RPBE on rescaled r2SCAN geometries predicts that the V_Ti–N complex in cubic RuTi in Pm-3m (1 Ru and 4 Ti around N, after a single Ru atom has migrated from its regular site to one normally occupied by Ti) (remark: not checked against measurements) has a binding energy of interstitial N to the vacancy (positive if they attract, without zero-point energy) of 0.35 eV and a binding energy of interstitial N to the vacancy (positive if they attract, with zero-point energy from r2SCAN) of 0.35 eV.